DFT results

1. Ba2Pt3AuGa4 (space group P-4m2), neutral platinum monovacancy (4-fold site), 30-atom cell: r²SCAN DOS within ~0.4 eV of E_F 0.565 states/eV per atom
2. V5Mo3 (space group P4/mmm), Hf substituting for Mo (site 2 of 2), 1 in 12: r²SCAN DOS within ~0.4 eV of E_F 1.154 states/eV per atom